Simulation summary

With optB88-vdW, we obtain for Ca substituting for Mg in MgRh2 (space group Fd-3m) (1 in 8) (remark: doubtful: it includes the strain energy of another functional's geometry) an energy of substitution of -0.97 eV. With LDA, we obtain for La substituting for Y in tetragonal YC2 (space group I4/mmm) (1 in 8) (remark: doubtful: it includes the strain energy of another functional's geometry) an energy of substitution of 0.63 eV. Calculations on a Cd_Ge center in orthorhombic MgGeN2 (space group Pna2_1, no. 33) (1 out of 8) with rSCAN (remark: doubtful: it includes the strain energy of another functional's geometry) yield an energy of substitution of 5.53 eV. With rSCAN, we obtain for a Ga_Sn center (next to 3 S and 3 Se) in Sn3Pb3S4Se2 (space group P-1, no. 2) (1 out of 9) (remark: doubtful: it includes the strain energy of another functional's geometry) an energy of substitution of 0.46 eV. Calculations on an Au_Pd center in Ag2PdCa3 (space group P4/mmm, no. 123) (1 out of 4) with HSE06 yield an energy of substitution of 0.09 eV. Calculations on Fe substituting for Al (11-fold site) in Cu2Al3 (space group P-3m1) (1 in 18) with r2SCAN (remark: doubtful) yield an energy of substitution of 0.36 eV. With r²SCAN+rVV10+SOC, we obtain for Li substituting for Mg (next to 8 Mg and 6 Zn) in Mg4Zn3 (space group R-3) (1 in 16) an energy of substitution of -0.46 eV. Calculations on an Al_Ge center in Ni5GeSi (space group P4/mmm, no. 123) (1 out of 4) with HSE06 yield an energy of substitution of -0.55 eV.